First-principles data

crystal; case; functional; remark; Cl 2p3/2 XPS chemical shift referenced to the Cl atom bonded to Mo in the free MoO2Cl2 molecule [eV]
amorphous HfO2 with 6.7 F atoms/nm²; "Cl atom (bonded to Mo; one of 2 alike) of intact adsorbed MoO2Cl2, 0.84 nm⁻² coverage"; HSE06 ΔSCF on r2SCAN+rVV10 geometries; "not checked against measurements; one small patch, and a learned potential made the glass; the surface is metastable, as it has a lower form; at best metastable, as a reacted form is lower; less sure, as electrons probably drifted into a level that the hole pulls down"; -0.44